First-principles data

Q: What does r2SCAN on r2SCAN+rVV10 geometries give for a free-standing HfO2 slab (parent phase: polar orthorhombic Pca21, orientation: (101), cation layers: 8) (top and bottom surfaces each with 1 adsorbed HCl per 36 Å² cell, polar direction c) (remark: not checked against measurements)?
A: The energy of the crystal that it was cut from relative to the bulk monoclinic (P21/c) phase is 61.7 meV per cation.

Task: estimate the ωB97M-V//ωB97X-D3(BJ) result for the gas-phase reaction of In(NH2) with a free electron to produce In and the NH2⁻ anion (remark: not checked against measurements).
Answer: thermochemical threshold energy at 0 K 2.37 eV

Q: What does rev-vdW-DF2//r2SCAN+rVV10 give for the etch step (*O)3Si(CH3) + O(g) → (*O)3Si(CH2•) + OH(g) (O• taking H) on hydroxylated α-cristobalite SiO2(101) with 4.9 single silanols per nm² (1.63 nm² slab cell) (remark: not checked against measurements; its electronic state is in doubt)?
A: The reaction energy (from the separated reactants to the adsorbed products, before desorption) is -0.67 eV and the desorption energy of the gaseous product is 0.57 eV.

Q: What does ωB97M-V//ωB97X-D3(BJ) give for gaseous HfCl(OMe)2 (name: chlorodimethoxohafnium)?
A: The Hf 6s share of the extra electron's orbital in the relaxed anion is 47 %, the Hf 5d share of the extra electron's orbital in the relaxed anion is 43 %, the share of the extra electron's orbital in the relaxed anion that lies outside the free atoms' occupied shells is 7 % and the root-mean-square radius of the extra electron's orbital in the relaxed anion is 2.3 Å.